The Ga 2p core level of Hf5Ga2C3 (space group R-3m) (reference: gallium, in space group 64) was studied in r2SCAN, where its Fermi-referenced EB equals 1115.69 eV, its XPS binding energy shift equals -0.71 eV, its core-level shift excluding final-state screening equals -0.75 eV and its relaxation contribution to the binding energy shift equals 0.04 eV.

trigonal magnesium zinc sulfide (MgZn4S5) (space group P3m1) was studied in r2SCAN (remark: signs depend on the cell's orientation), where its Pockels tensor component r33 equals 1.23 pm/V, its Pockels tensor component r13 equals -0.70 pm/V, its Pockels tensor component r51 equals -0.60 pm/V and its Pockels tensor component r22 equals 0.41 pm/V.

Within r2SCAN, rhombohedral K3Cu(CN)4 (tripotassium tetracyanocuprate) (space group R3c) is found to have a √⟨u_c²⟩ of K at 298 K of 0.161 angstrom, an rms displacement of K perpendicular to c at 298 K of 0.201 angstrom, a √⟨u_c²⟩ of Cu at 298 K of 0.163 angstrom, an rms displacement of Cu perpendicular to c at 298 K of 0.161 angstrom, a √⟨u_c²⟩ of C at 298 K of 0.159 angstrom and an rms displacement of C perpendicular to c at 298 K of 0.168 angstrom.

Within r2SCAN+rVV10, cubic indium aluminum antimonide (InAl3Sb4) (space group P-43m) is found to have a root-mean-square displacement of In along one axis at 0 K of 0.042 angstrom, a root-mean-square displacement of Al along one axis at 0 K of 0.055 angstrom and a root-mean-square displacement of Sb along one axis at 0 K of 0.040 angstrom.